Simulation summary

* (010)-oriented monoclinic Cd4 Hg1 S4 Te1 surface [Cm, No. 8], film thickness 4.2 Å: DFT (r2SCAN) ionisation energy 5.95 eV